r²SCAN+rVV10 gives Sb5O7I (P-62c, #190) a density-of-states mass of conduction electrons of 1.5 mₑ, an effective density of states for electrons at T = 300 K of 4.5e+19 cm⁻³, an energy separation to the next conduction band of 0.23 eV, an effective mass (holes) of 1.3 mₑ, a DOS effective mass m*_DOS (holes) of 2.9 mₑ and an effective density of states at the valence band edge at 300 K of 1.2e+20 cm⁻³.
r²SCAN+U predicts that Na3In2CrO6 (C2/m, #12) has a density-of-states mass of conduction electrons of 0.38 mₑ, an effective density of states for electrons at T = 300 K of 5.9e+18 cm⁻³, an energy difference from the first conduction band to the next with the same spin of 1.07 eV, an effective mass (holes) of 6.1 mₑ, a DOS effective mass m*_DOS (holes) of 9.6 mₑ and an effective density of states at the valence band edge at 300 K of 7.5e+20 cm⁻³.
r2SCAN predicts that ScCm(BO3)2 (R-3, #148) has a density-of-states mass of conduction electrons of 22 mₑ, an effective density of states for electrons at T = 300 K of 2.5e+21 cm⁻³, an energy difference from the first conduction band to the next with the same spin of 0.02 eV, a spin splitting between the conduction band edges of 0.40 eV, an effective mass (holes) of 1.9 mₑ and a DOS effective mass m*_DOS (holes) of 2.5 mₑ.
r2SCAN gives Rb2Pd3PtO6 (R-3m) a density-of-states mass of conduction electrons of 12 mₑ, an effective density of states for electrons at T = 300 K of 9.9e+20 cm⁻³, an energy separation to the next conduction band of 0.06 eV, an effective mass (holes) of 2.2 mₑ, a DOS effective mass m*_DOS (holes) of 6.8 mₑ and an effective density of states at the valence band edge at 300 K of 4.4e+20 cm⁻³.
r²SCAN+U gives CePaMoO6 (P-31c, #163) a density-of-states mass of conduction electrons of 31 mₑ, an effective density of states for electrons at T = 300 K of 4.3e+21 cm⁻³, an energy difference from the first conduction band to the next with the same spin of 0.00 eV, a spin splitting between the conduction band edges of 0.25 eV, an effective mass (holes) of 7.3 mₑ and a DOS effective mass m*_DOS (holes) of 13 mₑ.
r2SCAN predicts that HgPdF4 (P21/c, #14) has a density-of-states mass of conduction electrons of 0.55 mₑ, an effective density of states for electrons at T = 300 K of 1e+19 cm⁻³, an energy difference from the first conduction band to the next with the same spin of 1.12 eV, an effective mass (holes) of 3.3 mₑ, a DOS effective mass m*_DOS (holes) of 4.1 mₑ and an effective density of states at the valence band edge at 300 K of 2.1e+20 cm⁻³.
r2SCAN predicts that MgAl2Si6O16 (P1) has a density-of-states mass of conduction electrons of 0.53 mₑ, an effective density of states for electrons at T = 300 K of 9.8e+18 cm⁻³, an energy separation to the next conduction band of 2.05 eV, an effective mass (holes) of 13 mₑ, a DOS effective mass m*_DOS (holes) of 9.8 mₑ and an effective density of states at the valence band edge at 300 K of 7.7e+20 cm⁻³.
r2SCAN predicts that K3Sr2OsO6 (C2/m, #12) has a density-of-states mass of conduction electrons of 11 mₑ, an effective density of states for electrons at T = 300 K of 9.2e+20 cm⁻³, an energy difference from the first conduction band to the next with the same spin of 0.00 eV, an effective mass (holes) of 8.5 mₑ, a DOS effective mass m*_DOS (holes) of 15 mₑ and an effective density of states at the valence band edge at 300 K of 1.5e+21 cm⁻³.
r²SCAN+rVV10 gives SrCaTe2 (R-3m, #166) a density-of-states mass of conduction electrons of 0.93 mₑ, an effective density of states for electrons at T = 300 K of 2.3e+19 cm⁻³, an energy separation to the next conduction band of 2.09 eV, an effective mass (holes) of 0.63 mₑ, a DOS effective mass m*_DOS (holes) of 0.93 mₑ and an effective density of states at the valence band edge at 300 K of 2.2e+19 cm⁻³.
r2SCAN predicts that Bi2CdO2Se2 (P42/nmc, #137) has a density-of-states mass of conduction electrons of 0.61 mₑ, an effective density of states for electrons at T = 300 K of 1.2e+19 cm⁻³, an energy separation to the next conduction band of 0.00 eV, an effective mass (holes) of 0.80 mₑ, a DOS effective mass m*_DOS (holes) of 3.7 mₑ and an effective density of states at the valence band edge at 300 K of 1.8e+20 cm⁻³.
r2SCAN predicts that Li2EuYF8 (I-4, #82) has a density-of-states mass of conduction electrons of 34 mₑ, an effective density of states for electrons at T = 300 K of 5e+21 cm⁻³, a spin splitting between the conduction band edges of 3.75 eV, an energy separation to the next valence band of the same spin of 0.00 eV and an absolute VBM↑–VBM↓ separation of 1.43 eV.
r2SCAN predicts that Ga3O3(AsO4) (R3m, #160) has a density-of-states mass of conduction electrons of 0.30 mₑ, an effective density of states for electrons at T = 300 K of 4.2e+18 cm⁻³, an energy separation to the next conduction band of 3.49 eV, an effective mass (holes) of 5.6 mₑ, a DOS effective mass m*_DOS (holes) of 12 mₑ and an effective density of states at the valence band edge at 300 K of 9.9e+20 cm⁻³.
r2SCAN gives Gd2O3 (R-3c, #167) a density-of-states mass of conduction electrons of 0.63 mₑ, an effective density of states for electrons at T = 300 K of 1.2e+19 cm⁻³, an energy difference from the first conduction band to the next with the same spin of 0.46 eV, an effective mass (holes) of 3.2 mₑ, a DOS effective mass m*_DOS (holes) of 11 mₑ and an effective density of states at the valence band edge at 300 K of 8.8e+20 cm⁻³.
r²SCAN+U+rVV10 gives (H3O)Fe(AsF6)2F (Pnma, #62) a density-of-states mass of conduction electrons of 0.82 mₑ, an effective density of states for electrons at T = 300 K of 1.9e+19 cm⁻³, an energy difference from the first conduction band to the next with the same spin of 0.41 eV, a DOS effective mass m*_DOS (holes) of 30 mₑ, an effective density of states at the valence band edge at 300 K of 4.2e+21 cm⁻³ and an energy separation to the next valence band of the same spin of 0.00 eV.
r2SCAN gives AgRhF6 (P-1, #2) a density-of-states mass of conduction electrons of 3.6 mₑ, an effective density of states for electrons at T = 300 K of 1.7e+20 cm⁻³, an energy difference from the first conduction band to the next with the same spin of 0.05 eV, a spin splitting between the conduction band edges of 2.11 eV, an effective mass (holes) of 2.6 mₑ and a DOS effective mass m*_DOS (holes) of 3.5 mₑ.
r²SCAN+U gives MgInMoO4 (Imma, #74) a density-of-states mass of conduction electrons of 0.35 mₑ, an effective density of states for electrons at T = 300 K of 5.3e+18 cm⁻³, an energy difference from the first conduction band to the next with the same spin of 1.72 eV, an effective mass (holes) of 5.5 mₑ, a DOS effective mass m*_DOS (holes) of 16 mₑ and an effective density of states at the valence band edge at 300 K of 1.7e+21 cm⁻³.
r2SCAN gives Ca2SnS4 (Pbam, #55) a density-of-states mass of conduction electrons of 0.37 mₑ, an effective density of states for electrons at T = 300 K of 5.6e+18 cm⁻³, an energy separation to the next conduction band of 1.48 eV, an effective mass (holes) of 1.4 mₑ, a DOS effective mass m*_DOS (holes) of 3.0 mₑ and an effective density of states at the valence band edge at 300 K of 1.3e+20 cm⁻³.
r²SCAN+rVV10 gives NiS2 (R-3m) a density-of-states mass of conduction electrons of 1.7 mₑ, an effective density of states for electrons at T = 300 K of 5.7e+19 cm⁻³, an energy separation to the next conduction band of 1.00 eV, an effective mass (holes) of 0.60 mₑ, a DOS effective mass m*_DOS (holes) of 2.9 mₑ and an effective density of states at the valence band edge at 300 K of 1.2e+20 cm⁻³.
r²SCAN+rVV10 predicts that BaAgSb (P-6m2, #187) has a density-of-states mass of conduction electrons of 1.7 mₑ, an effective density of states for electrons at T = 300 K of 5.5e+19 cm⁻³, an energy separation to the next conduction band of 0.01 eV, an effective mass (holes) of 0.17 mₑ, a DOS effective mass m*_DOS (holes) of 0.33 mₑ and an effective density of states at the valence band edge at 300 K of 4.8e+18 cm⁻³.
r2SCAN gives Ba2SrTeO6 (Fm-3m, #225) a density-of-states mass of conduction electrons of 0.44 mₑ, an effective density of states for electrons at T = 300 K of 7.3e+18 cm⁻³, an energy separation to the next conduction band of 0.72 eV, an effective mass (holes) of 2.8 mₑ, a DOS effective mass m*_DOS (holes) of 8.7 mₑ and an effective density of states at the valence band edge at 300 K of 6.4e+20 cm⁻³.
r²SCAN+rVV10 predicts that C13H22O5 (P-1) has a density-of-states mass of conduction electrons of 12 mₑ, an effective density of states for electrons at T = 300 K of 1.1e+21 cm⁻³, an energy separation to the next conduction band of 0.00 eV, an effective mass (holes) of 14 mₑ, a DOS effective mass m*_DOS (holes) of 9.4 mₑ and an effective density of states at the valence band edge at 300 K of 7.2e+20 cm⁻³.
r2SCAN gives Na3Rh3TiS8 (R-3m, #166) a density-of-states mass of conduction electrons of 2.1 mₑ, an effective density of states for electrons at T = 300 K of 7.5e+19 cm⁻³, an energy separation to the next conduction band of 0.43 eV, an effective mass (holes) of 2.5 mₑ, a DOS effective mass m*_DOS (holes) of 5.5 mₑ and an effective density of states at the valence band edge at 300 K of 3.2e+20 cm⁻³.
r²SCAN+rVV10 gives CaSc2Po4 (P2/m, #10) a density-of-states mass of conduction electrons of 0.76 mₑ, an effective density of states for electrons at T = 300 K of 1.7e+19 cm⁻³, an energy separation to the next conduction band of 0.10 eV, an effective mass (holes) of 0.29 mₑ, a DOS effective mass m*_DOS (holes) of 0.44 mₑ and an effective density of states at the valence band edge at 300 K of 7.2e+18 cm⁻³.
r2SCAN gives NaAl(SO4)2 (C2/m) a density-of-states mass of conduction electrons of 0.53 mₑ, an effective density of states for electrons at T = 300 K of 9.8e+18 cm⁻³, an energy separation to the next conduction band of 1.56 eV, an effective mass (holes) of 2.2 mₑ, a DOS effective mass m*_DOS (holes) of 3.3 mₑ and an effective density of states at the valence band edge at 300 K of 1.5e+20 cm⁻³.
r²SCAN+rVV10 gives RbHCl2 (R-3m) a density-of-states mass of conduction electrons of 0.53 mₑ, an effective density of states for electrons at T = 300 K of 9.6e+18 cm⁻³, an energy separation to the next conduction band of 1.60 eV, an effective mass (holes) of 3.0 mₑ, a DOS effective mass m*_DOS (holes) of 13 mₑ and an effective density of states at the valence band edge at 300 K of 1.2e+21 cm⁻³.
r²SCAN+rVV10 predicts that C3H6N4O (P21/c, #14) has a density-of-states mass of conduction electrons of 9.0 mₑ, an effective density of states for electrons at T = 300 K of 6.7e+20 cm⁻³, an energy separation to the next conduction band of 0.00 eV, an effective mass (holes) of 39 mₑ, a DOS effective mass m*_DOS (holes) of 22 mₑ and an effective density of states at the valence band edge at 300 K of 2.7e+21 cm⁻³.
r2SCAN predicts that KBa3RuO6 (R-3c, #167) has a density-of-states mass of conduction electrons of 22 mₑ, an effective density of states for electrons at T = 300 K of 2.6e+21 cm⁻³, an energy difference from the first conduction band to the next with the same spin of 0.00 eV, an effective mass (holes) of 10 mₑ, a DOS effective mass m*_DOS (holes) of 15 mₑ and an effective density of states at the valence band edge at 300 K of 1.4e+21 cm⁻³.
r2SCAN predicts that Na4CePu3S8 (R-3m) has a density-of-states mass of conduction electrons of 14 mₑ, an effective density of states for electrons at T = 300 K of 1.3e+21 cm⁻³, an energy difference from the first conduction band to the next with the same spin of 0.00 eV, a spin splitting between the conduction band edges of 0.96 eV, a DOS effective mass m*_DOS (holes) of 15 mₑ and an effective density of states at the valence band edge at 300 K of 1.4e+21 cm⁻³.
r²SCAN+rVV10 gives FrCrP2S7 (C2, #5) a density-of-states mass of conduction electrons of 7.5 mₑ, an effective density of states for electrons at T = 300 K of 5.1e+20 cm⁻³, an energy difference from the first conduction band to the next with the same spin of 0.01 eV, an effective mass (holes) of 5.3 mₑ, a DOS effective mass m*_DOS (holes) of 5.7 mₑ and an effective density of states at the valence band edge at 300 K of 3.4e+20 cm⁻³.
r2SCAN predicts that HgSO4 (Pmn21, #31) has a density-of-states mass of conduction electrons of 0.39 mₑ, an effective density of states for electrons at T = 300 K of 6e+18 cm⁻³, an energy separation to the next conduction band of 1.06 eV, an effective mass (holes) of 1.5 mₑ, a DOS effective mass m*_DOS (holes) of 7.2 mₑ and an effective density of states at the valence band edge at 300 K of 4.9e+20 cm⁻³.
r2SCAN predicts that NaBa2AgH6 (Fm-3m, #225) has a density-of-states mass of conduction electrons of 1.2 mₑ, an effective density of states for electrons at T = 300 K of 3.1e+19 cm⁻³, an energy separation to the next conduction band of 0.07 eV, an effective mass (holes) of 0.39 mₑ, a DOS effective mass m*_DOS (holes) of 0.78 mₑ and an effective density of states at the valence band edge at 300 K of 1.7e+19 cm⁻³.
r2SCAN gives Ba3B10O17Br2 (C2/c, #15) a density-of-states mass of conduction electrons of 0.58 mₑ, an effective density of states for electrons at T = 300 K of 1.1e+19 cm⁻³, an energy separation to the next conduction band of 0.06 eV, an effective mass (holes) of 12 mₑ, a DOS effective mass m*_DOS (holes) of 7.8 mₑ and an effective density of states at the valence band edge at 300 K of 5.4e+20 cm⁻³.